r2SCAN+D3(BJ) run on trigonal GeSSe [P3m1], free-standing 2D crystal, 1L nanosheet finished: E_form = -0.2 eV atom⁻¹
PBEsol run on orthorhombic Tl₂Ga₂Se₂TeS [Fmm2] finished: E_form = -0.5 eV atom⁻¹
r2SCAN run on rhombohedral Al₂PAs [R3m] (remark: doubtful: it includes the strain energy of another functional's geometry) finished: E_form = -0.7 eV atom⁻¹
PBEsol run on hexagonal ZrGe [P6₃/mmc] finished: E_form = -0.6 eV atom⁻¹
PBE run on trigonal Mg₂SSe [P3m1] finished: E_form = -1.3 eV atom⁻¹
MS2 run on InGa3N4 [Cm] (remark: doubtful: it includes the strain energy of another functional's geometry) finished: E_form = -0.3 eV atom⁻¹
LDA run on Sc3In3Ga2BAl3N12 [P3] finished: E_form = -1.1 eV atom⁻¹
PBE run on orthorhombic CdZn₃Se₂Te₂ [Cmm2] finished: E_form = -0.5 eV atom⁻¹
PET-MAD-S 1.6 (machine-learned potential) run on orthorhombic Be₃La₂As₂P₂ [Amm2] finished: E_form = -0.8 eV atom⁻¹
PBE run on rock salt YSb [Fm3̄m] (remark: doubtful: it includes the strain energy of another functional's geometry) finished: E_form = -1.2 eV atom⁻¹ [experimental value: formation enthalpy -50 kcal/mol (NaCl type)]
r2SCAN run on K2As2SnS6 [P-3] (remark: doubtful: it includes the strain energy of another functional's geometry) finished: E_form = -0.7 eV atom⁻¹
SevenNet-l3i5 (machine-learned potential) run on trigonal CdHgS₂ [P3m1] finished: E_form = -0.4 eV atom⁻¹
MACE-MPA-0 (machine-learned potential) run on TaW2ZrSe5S3 [Pm] (remark: doubtful: it includes the strain energy of another functional's geometry) finished: E_form = -0.8 eV atom⁻¹
LDA run on 1T-PtSe2 [P-3m1], sheet, 1 layer (remark: doubtful: it includes the strain energy of another functional's geometry) finished: E_form = -0.3 eV atom⁻¹
LDA run on orthorhombic HfVSi₄ [Amm2] (remark: doubtful: it includes the strain energy of another functional's geometry) finished: E_form = -0.5 eV atom⁻¹
r2SCAN run on cubic Mn₂IrGe [F4̄3m] (remark: doubtful: it includes the strain energy of another functional's geometry) finished: E_form = -0.1 eV atom⁻¹
LDA run on monoclinic Hf₄Se₇Te [Pm] (remark: doubtful: it includes the strain energy of another functional's geometry) finished: E_form = -1.2 eV atom⁻¹
rev-vdW-DF2 run on monoclinic MnIrBr₆ [C2/c] finished: E_form = -0.7 eV atom⁻¹
PBE run on CsCl-type TaW finished: E_form = -0.1 eV atom⁻¹
PBEsol run on Sn2SiGe3 [P3m1] finished: E_form = 0.1 eV atom⁻¹
SevenNet-0+D3(BJ) (machine-learned potential) run on zircon-type ScAsO₄ finished: E_form = -2.3 eV atom⁻¹
PBEsol run on monoclinic Ga₃Al₄P₂As₅ [Cm] finished: E_form = -0.4 eV atom⁻¹
PBE run on Li4NF [I41/a] (remark: doubtful: it includes the strain energy of another functional's geometry) finished: E_form = -1.2 eV atom⁻¹
LDA run on monoclinic MoSeS [C2/m], free-standing 2D crystal, 1L nanosheet finished: E_form = -0.8 eV atom⁻¹